- InSe3 (space group #1): rVV10 shear modulus (Hill average) 9.31 GPa, Young's modulus (Hill average) 24.53 GPa, Poisson's ratio (Hill average) 0.318
- Cd2Hg4Se3S3 (space group P1): AM05 energy of formation -0.4 eV per atom
- WMo3O12 (space group #8), +2.4% (001) biaxial strain: HSE06 computed band gap 2.9 eV
- GaAgMg6 (space group #139): r²SCAN volume 20 Å³ per atom